Calculated properties

## a-In-Ga-O (cation ratio In:Ga = 1:2), O atom (bonded to 1 In and 2 Ga; 3.63 Å from the defect) at an O vacancy holding two H (charge +2; as one H on metal and a hydroxyl; the missing O was bonded to 3 Ga; nearest metals Ga at 1.8 Å, Ga at 2.3 Å, Ga at 2.7 Å, Ga at 3.0 Å and Ga at 3.0 Å)
r2SCAN meta-GGA results
remark: not checked against measurements; a learned potential made the glass; without the cell's charged background, about 0.2 eV higher per unit of positive charge; with the core hole its sign may differ
initial-state O 1s binding-energy shift (relative to its element's mean in the defect-free film): 0.21 eV
initial-state O 1s binding-energy shift (relative to the same atom without the defect): 0.01 eV

## amorphous 3:2:1 indium-gallium-zinc oxide, O atom (bonded to 1 In, 1 Ga and 2 Zn; 2.70 Å from the defect) at interstitial H (charge -1; as a hydroxyl; nearest metals Zn at 2.4 Å, Zn at 2.6 Å, Ga at 2.7 Å, In at 2.7 Å and In at 3.0 Å)
r2SCAN meta-GGA results
remark: not checked against measurements; a learned potential made the glass; metals trap two of the electrons, and in HSE06 such forms are almost never as stable as charge +1; includes a lasting rearrangement of the glass; without the cell's charged background, about 0.2 eV higher per unit of positive charge; with the core hole its sign may differ
initial-state O 1s binding-energy shift (relative to its element's mean in the defect-free film): -0.15 eV
initial-state O 1s binding-energy shift (relative to the same atom without the defect): -0.38 eV

## amorphous In-Ga-Zn oxide (In:Ga:Zn = 2:1:3), O atom (bonded to 2 Ga and 1 Zn; 2.91 Å from the defect) at an O vacancy holding one H (charge -1; as H on metal; the missing O was bonded to 2 In and 2 Zn; nearest metals Zn at 1.7 Å, In at 1.8 Å, Zn at 2.0 Å, In at 2.4 Å and In at 3.5 Å)
r2SCAN meta-GGA results
remark: not checked against measurements; a learned potential made the glass; it may ionize in a larger cell; metals trap two of the electrons, and in HSE06 such forms are almost never as stable as charge +1; without the cell's charged background, about 0.2 eV higher per unit of positive charge; with the core hole its sign may differ
initial-state O 1s binding-energy shift (relative to its element's mean in the defect-free film): 0.09 eV
initial-state O 1s binding-energy shift (relative to the same atom without the defect): 0.03 eV